We ran r2SCAN+rVV10//rev-vdW-DF2 on adsorbed CH$_{3}$NC(CH$_{2}$)NCH$_{3}$ on Si-terminated CoSi$_{2}$(111) (remark: the same calculation in rev-vdW-DF2 missed its lab check) and found that its E$_{f}$ [CH$_{4}$(g)/NH$_{3}$(g)/H$_{2}$(g) reference] is 4.01 eV.